weberite-type La3O7Ta / GW (G0W0@r²SCAN) / calculated direct gap Eg,dir: 5.406 eV [measured: band gap = 4.6 eV (orthorhombic weberite)]
As2HgLi2Mg [P-4m2, tetragonal] / r2SCAN / V/N: 20.2 Å³/atom
AuCoSi2Sr2 [P-4m2, tetragonal] / PBEsol (remark: not the ground state) / isotropic aggregate VS: 1.992 km s⁻¹ / Debye temperature from elastic constants: 230.8 K
ZnAgCu [I4mm] / LDA / V/N: 13.3 Å³/atom
MoCl3 [R-3c] / LDA (remark: not the ground state; doubtful: a missing or small moment may come from starting with too little spin, or none) / E_f: -0.99 eV per atom [measured: MoCl3 (α, C2/m): formation enthalpy = -403.3 kJ/mol, or -1.045 eV/atom (298.15 K)]
Mo2S2Se4W [Cm, monoclinic] / rVV10 (remark: without LO-TO splitting) / maximum zone-center phonon frequency (no LO-TO splitting): 386 cm^-1
C6HfTi5 [P-3m1, trigonal] / PBEsol+SOC (remark: doubtful: it includes the strain energy of another functional's geometry) / E_f: -0.90 eV per atom
MgO2ZnZr6 [Fm-3m, cubic] / HSE06 / E_f: -1.07 eV per atom
PtV8 [I4/mmm, tetragonal] / HSEsol / calculated energy band gap: 0.00 eV
F6NiRh [R-3, rhombohedral], keeping the ZnRhF6 lattice / PBEsol / lowest optical phonon frequency at Γ (imaginary shown as negative): 118.7 cm^-1
Zn2SiGeSe6 [R3] / rVV10 / bulk modulus B0: 40 GPa
Ir2Ru [Immm] / PBEsol / density of states within about 0.2 eV of the Fermi energy: 0.858 states/eV per atom / mean magnitude of the group velocity on the Fermi surface: 6.108 10⁵ m/s / intraband plasma frequency ωp (isotropic average): 9.225 eV / direction-averaged ρλ: 4.426 10⁻¹⁶ Ω m²